According to G0W0@ωB97X-D3(BJ)//ωB97X-D3(BJ), gaseous MoI5 (name: molybdenum pentaiodide) (remark: not checked against measurements) has a vertical ionization energy from occupied level 1 (counted from the HOMO, degenerate levels as one) of 8.2 eV, a vertical ionization energy from occupied level 2 (counted from the HOMO, degenerate levels as one) of 8.6 eV, a vertical ionization energy from occupied level 3 (counted from the HOMO, degenerate levels as one) of 9.0 eV, a vertical ionization energy from occupied level 4 (counted from the HOMO, degenerate levels as one) of 9.2 eV, a vertical ionization energy from occupied level 5 (counted from the HOMO, degenerate levels as one) of 9.6 eV and a vertical ionization energy from occupied level 6 (counted from the HOMO, degenerate levels as one) of 10.8 eV.
At the G0W0@ωB97X-D3(BJ)//ωB97X-D3(BJ) level, gaseous SbBr2 (name: antimony dibromide) (remark: not checked against measurements) shows a vertical ionization energy from occupied level 1 (counted from the HOMO, degenerate levels as one) of 8.3 eV, a vertical ionization energy from occupied level 2 (counted from the HOMO, degenerate levels as one) of 10.4 eV, a vertical ionization energy from occupied level 3 (counted from the HOMO, degenerate levels as one) of 10.7 eV, a vertical ionization energy from occupied level 4 (counted from the HOMO, degenerate levels as one) of 11.1 eV, a vertical ionization energy from occupied level 5 (counted from the HOMO, degenerate levels as one) of 11.4 eV and a vertical ionization energy from occupied level 6 (counted from the HOMO, degenerate levels as one) of 12.0 eV.